Simulation summary

Compound  Symmetry  Case  Method  Remark  Result
reaction 5/4 Mo3Si(s) + SiH4(g) → 3/4 Mo5Si3(s) + 2 H2(g)  -  -  r2SCAN+rVV10//rev-vdW-DF2  not checked against measurements  reaction energy (electronic) -0.94 eV; free energy of reaction, ΔGr, at 200 °C and a partial pressure of 1 bar for each gas -1.47 eV; free energy of reaction, ΔGr, at 300 °C and a partial pressure of 1 bar for each gas -1.57 eV; free energy of reaction, ΔGr, at 400 °C and a partial pressure of 1 bar for each gas -1.67 eV
shorted capacitor of wurtzite Al0.67Sc0.33N (0001) on Ti-ended TiN(111) and under Al(111)  -  8 cation planes thick, ordered alloy with zigzag chains of the rarer cation, rock-salt TiN and fcc Al strained to fit the film, abrupt single-domain model  PBEsol on r2SCAN+rVV10 geometries  not checked against measurements; the bottom electrode is strained by up to 5.6%; an electrode reconstructed; such voltages were far off in lab checks, mostly with the wrong sign  internal bias voltage at zero displacement field (top minus bottom electron barrier height) -0.13 V
Al  Fm-3m  Mn on Al's site  GGA-PBEsol  -  on-site magnetic moment of the solute 1.9 μB; difference in total spin moment between the defective and perfect supercells, M(defect) − M(perfect) 1.8 μB
the aqueous cleavage of the Si-N bond of Si(OPO(OH)2)(OH)2-NHSiH3 (a cluster model of nitride in phosphoric acid) by water  -  3 further explicit waters, in pure water, associative path  LC-ωPBE-D3(BJ)/SMD//B3LYP-D4  this method missed its lab check; the change with temperature is unreliable; ωB97M-V's Si-N barriers are far below those from measured etch rates  log10 k (Eyring, per bond, k in s⁻¹, 80 °C, pure water) 7.4; log10 k (Eyring, per bond, k in s⁻¹, 160 °C, pure water) 8.3
the reaction SiHCl2* → SiCl2* + H* on Si/Ti-terminated C54-TiSi2(131) (axes a < b < c)  -  -  RPBE//rev-vdW-DF2  the barrier may be too low, as DFT didn't follow the whole path  activation energy from the adsorbed reactant 0.57 eV
Ir  Fm-3m  boron interstitial at a coherent twin boundary (CTB) lying on (111)  PBEsol on r2SCAN geometries  not checked against measurements  ΔE_seg, most favourable site in the fault, negative values favouring segregation 0.224 eV; segregation energy at the lowest-energy site near the fault (negative = bound) 0.046 eV
LaIr2  Fd-3m  r2SCAN lattice parameters and atomic positions  r2SCAN + Boltzmann transport with a constant mean free path  this method missed its lab check; the bands' parts of the mean Hall coefficient nearly cancel, so unequal scattering could change even its sign  ordinary Hall effect (OHE) coefficient at 295 K (weak field, negative for electrons) -3.09 ×10⁻¹⁰ m³/C
AlN  P63mc  wurtzite, uniaxial tension along [0001], all other stress components relaxed  r²SCAN  -  minimum Al–N distance at maximum stress among atoms that are neighbors in the unstrained crystal 1.9 angstrom; d_max(Al–N) at peak stress over pairs that are neighbors at zero strain 2.20 angstrom
an isolated pair of neutral Ne and Lu atoms  -  lowest electronic state found, classical scattering by the repulsive part of the potential, by centre-of-mass energy  scalar-relativistic PBE0  not checked against measurements  σMT(E = 100 eV) 3.25 Å²; σMT(E = 300 eV) 1.91 Å²; σMT(E = 1000 eV) 1.01 Å²; σMT(E = 3000 eV) 0.500 Å²
a-HfO2 sandwiched between two Ti3AlC(001) electrodes  -  the stack's interface 2  GGA-PBEsol  one small model of the interface; the same calculation in HSE06 failed its lab check  conduction band offset between the metal Fermi level and the oxide, E_CBM − EF 0.49 eV
the gas-phase reaction MoF6 + SiH3NHSiH3 → Mo(N(SiH3)2)F5 + HF  -  second reactant: a molecular model of an imide bridge; surface modeled: silicon nitride  ωB97X-D3(BJ)  -  ΔrS(298 K, 1 bar) -14.7 J/(mol K); zero-point vibrational energy contribution to the heat of reaction -6.1 kJ mol⁻¹
regular Si-O bond near the interface of SiO2 on Si0.5Ge0.5(001) strained to Si  -  0.6 Å into the Si0.5Ge0.5 from interface 1, total charge 0, reaction: Si-O + H2 → Si-H + H-O  r2SCAN + harmonic transition-state theory  one path at one site in one model; the reactants have a lower arrangement; only H's modes are counted; no tunnelling; not checked against measurements  kH/kD for the forward reaction at 125 °C 2.0; kH/kD for the forward reaction at 400 °C 2.0
α-quartz SiO2  P3221  iridium interstitial defect (Ir_i), charge -1, atom: Si with 4 O at 1.66 to 1.77 Å and 1 Ir at 2.28 Å, 2.3 Å from the defect  PBEsol ΔSCF on r2SCAN geometries  such values missed their lab check; the frozen core may make Si's shifts 10 to 20% too large  Si 2p XPS chemical shift relative to the defect-free host -2.17 eV
pristine Pd-terminated (11-20) surface of Fe2P-type Pd2Si  -  cleavage plane chosen to leave the surface layer 0.69 Å above the adjacent (Si) layer, primitive (1×1) cell  LAK + Boltzmann transport  the same calculation in r2SCAN missed its lab check on pure metals  1 − p, with p the Fuchs specularity parameter (0 for specular reflection) 0.266; surface-scattering contribution to the resistivity–thickness product per surface, thick-film limit, averaged over current directions 8.60 μΩ cm nm; (ρ_film − ρ0)·t/2 for a thick film with two identical surfaces, j ∥ [0001] 5.96 μΩ cm nm; (ρ_film − ρ0)·t/2 for a thick film with two identical surfaces, j ∥ [1-100] 11.23 μΩ cm nm; diffuse scattering fraction 1 - p before relaxation (0 for specular scattering) 0.285; thickness-normalised excess resistivity Δρ·d for one surface of a thick film, 100% diffuse scattering 32.34 μΩ cm nm
the reaction CH2NH2* → CH2NH* + H* on Co/Si-terminated CoSi2(110)  -  -  harmonic transition-state theory on rev-vdW-DF2  this method missed its lab check on barriers  log10 of the forward rate constant in s⁻¹ at 200 °C 6.5; log10 of the forward rate constant in s⁻¹ at 300 °C 7.7; log10 of the forward rate constant in s⁻¹ at 400 °C 8.5; common logarithm of the rate constant of the back reaction in s⁻¹ per site, at 300 °C and unit coverages 6.2
clean (0001) surface of β-Si3N4  -  surface N atom (bonded to 2 Si, and to O of the adsorbate; 0.2 Å below the adsorbate-free surface's top heavy atom) beside reacted O3 (split into O (on Si) and O2 (on N and Si)), adsorbate coverage of 0.67 per nm²  r2SCAN on r2SCAN+rVV10 geometries  the surface is metastable, as it has a lower form; other products may be lower  initial-state Bader charge of N (no core hole) -1.27 e
c-CH(SiH3)CHCHCHCH on NiSi(111) with mixed Ni/Si termination  -  -  detailed balance with unit sticking on r2SCAN+rVV10//rev-vdW-DF2  the same calculation in rev-vdW-DF2 missed its lab check on binding energies  log10(kd/s⁻¹) for desorption at 200 °C -2.7; log10(kd/s⁻¹) for desorption at 300 °C 1.1; log10(kd/s⁻¹) for desorption at 400 °C 3.7
Os  P63/mmc  diffusion of interstitial hydrogen, w/o tunneling, ∥ [001] (fastest axis), P_H2 = 1 bar, hypothetical dilute solid solution with no compound formed  r2SCAN + harmonic transition-state theory  this method missed its lab check on activation energies  common logarithm of the permeability coefficient in atoms per metre per second at 100 °C -0.1; common logarithm of the permeability coefficient in atoms per metre per second at 400 °C 8.5; common logarithm of the permeability coefficient in atoms per metre per second at 800 °C 12.5
Ge(100)-(2×1) with OH-Ge-Ge-H dimers, all oriented the same way along the row  -  reaction O-H* + WF6 → O-WF5* + HF (first ligand exchange), surface supercell of 1.28 nm²  HSE06-D3(BJ)//r2SCAN+rVV10  not checked against measurements  adsorption energy before reaction (negative if bound) -0.81 eV; E(separated products) − E(separated reactants) -0.85 eV; reaction energy to the adsorbed product state, referenced to the separated reactants, before desorption -1.40 eV; energy cost of desorbing the gaseous product from the surface 0.55 eV
CH2C(CH)C(CH2)CH2 adsorbed on Al-terminated RuAl(100)  -  -  RPBE//rev-vdW-DF2  the same calculation in rev-vdW-DF2 missed its lab check  energy of formation from CH4(g) and H2(g) 7.62 eV
YSi  Cmcm  0.2 at.% excess Si  r2SCAN + transition-state theory with r2SCAN vibrations  this method missed its lab check on diffusion in compounds; a lower path may exist  Arrhenius activation energy of the c-axis mass-transport diffusion coefficient of Si (not the tracer coefficient) at 300 °C 2.03 eV; log10 D_Si (cm²/s) at 100 °C, ∥ c, net transport, not tracer -33.2; log10 D_Si (cm²/s) at 300 °C, ∥ c, net transport, not tracer -23.7; log10 D_Si (cm²/s) at 400 °C, ∥ c, net transport, not tracer -21.0; pre-exponential factor of the net-transport (non-tracer) diffusion coefficient of Si along the c axis 1e-06 cm²/s; activation volume ΔV* of the net-transport diffusion coefficient of Si along c (not the tracer coefficient) 1.12 atomic volumes
H2_ads → 2 H_ads on Rh(111) (CH2CHCH2 precoverage = 2.0 nm⁻²)  -  A = 1.01 nm²  optB88-vdW//rev-vdW-DF2  the same calculation in rev-vdW-DF2 missed its lab check on clean surfaces' barriers  transition-state energy relative to the separately adsorbed products 0.60 eV; transition-state level on the energy profile, with the gas-phase reactant as zero -0.30 eV; difference in gas-referenced transition-state energy between the covered and clean surfaces (covered − clean) 0.05 eV
hexagonal WC  -  (10-10)-oriented single crystal, current direction [0001], completely diffuse boundary scattering at the surfaces  r2SCAN + a Boltzmann size-effect model  not checked against measurements; its bulk resistivity comes from a calculation that missed its lab check  ρ_film (5 nm, 295 K) 32.4 uOhm cm; ρ_film (10 nm, 295 K) 23.5 uOhm cm; ρ_film (20 nm, 295 K) 18.3 uOhm cm
the product complex of the gas-phase abstraction MoF6 + CH3 → MoF5 + CH3F  -  doublet  ωB97X-D3(BJ)  -  interatomic distance R(Mo-F) for the bond cleaved during the reaction 2.29 angstrom; Mo-F MBO (bond broken on reaction) 0.20; C–F distance (bond formed in the reaction) 1.43 angstrom; C-F Mayer bond order (bond formed by the reaction) 0.74
perovskite superlattice with SrTiO3 and CaTiO3 layered parallel to the (111) plane  -  repeat unit of 1 then 3 cation planes, zero applied stress, P21 symmetry, axes a ≤ b ≤ c of the pseudocubic cell  r2SCAN+rVV10  not checked against measurements; functionals disagree on how polar it is; omits the quantum motion that keeps real SrTiO3 non-polar  average a-axis polar displacement of titanium atoms 0.000 angstrom; mean Ti polar displacement along the b axis 0.028 angstrom; mean Ti polar displacement along the c axis 0.028 angstrom
LuNi2Si2  I4/mmm  single-crystalline, specularity parameter p = 0, average over crystal orientations  PBEsol + a Boltzmann size-effect model  not checked against measurements; its bulk resistivity comes from a calculation that missed its lab check  ρ_film (5 nm, 295 K) 27.2 uOhm cm; ρ_film (10 nm, 295 K) 22.1 uOhm cm; ρ_film (20 nm, 295 K) 19.4 uOhm cm; ρ_film (50 nm, 295 K) 17.8 uOhm cm
amorphous InGaZnO4 of low density (5.53 g/cm³)  -  Zn atom (bonded to 4 O; 3.22 Å from the defect) at an O vacancy holding one H (charge +1; as H on metal; the missing O was bonded to 2 In and 1 Ga; nearest metals Ga at 2.0 Å, In at 2.1 Å, In at 2.7 Å, Ga at 3.0 Å and Zn at 3.3 Å)  r²SCAN  such values missed their lab check; a learned potential made the glass; the sign means little, as η is near 1  zinc-67 quadrupolar coupling C_Q -18.0 MHz; EFG asymmetry parameter η 0.91
pair of neutral Ti and Ge atoms in vacuum  -  different orbitals for different spins, lowest state found  scalar-relativistic r2SCAN  -  mean-square total spin ⟨S²⟩ at a distance of 0.25 Å 0.38; mean-square total spin ⟨S²⟩ at a distance of 0.3 Å 0.00; mean-square total spin ⟨S²⟩ at a distance of 0.35 Å 0.00; mean-square total spin ⟨S²⟩ at a distance of 0.4 Å 0.00; mean-square total spin ⟨S²⟩ at a distance of 0.45 Å 2.01; mean-square total spin ⟨S²⟩ at a distance of 0.5 Å 2.01
As dangling bond (backed by two Ga) with added Cl near the interface of Al2O3 on As-terminated GaAs(001)  -  top interface Al2O3/GaAs(001) with As termination, no. 1, 0.7 Å on the GaAs side  HSE  one site in one model; the site was built around H, so may be tight; a lower structure may be missing; the passivant doesn't stay bonded at the defect; the defect moves or rebonds away from this site; not checked against measurements  passivation reaction energy relative to Cl2 molecules, with the Fermi level at GaAs midgap (negative if exothermic) -2.10 eV; passivation reaction energy (negative if exothermic) from HCl, releasing 1/2 H2 (Fermi level at mid-gap of GaAs) -1.12 eV
Si-O bond breaking by HF(aq) in SiO2 modeled as a SiF3-OSi(OSiH3)3 cluster  -  associative pathway, 3 additional explicit waters, etchant concentration 1 mol/L  r2SCAN-D4/SMD//B3LYP-D4  this method missed its lab check  relative Gibbs free energy of transition state 4 at 25 °C (Si–O bond cleavage and H transfer, separated reactants = 0) 19.9 kJ mol⁻¹; Gibbs free energy of the product complex relative to the separated reactants at 25 °C 2.3 kJ mol⁻¹
amorphous C96H54 (a-C:H, [H] = 36 at.%)  -  one CO2 molecule  transition-state theory on PBE0-D3(BJ) on r2SCAN+rVV10 geometries  not checked against measurements; the glass is a bond-switching model; may hold only below about 10^4 Pa; for the intact gas, which may also react with the glass; uncertain by an order of magnitude or more; a real film may be far more permeable  median log10 gas permeability over 5 cells (mol·m⁻¹·s⁻¹·Pa⁻¹, dilute limit, 25 °C) -49.1
Hf0.5Zr0.5O2 (Pca2₁) doped with Ce at 9.38% of the cation sublattice  -  zero stress, single Zr15Hf14Ce3O64 SQS, single domain, axis 1 ∥ long axis, axis 3 ∥ P (fluorite reference)  HSE  not checked against measurements  C11 343 GPa; C22 404 GPa; C33 398 GPa; C23 136 GPa; C13 105 GPa; C12 136 GPa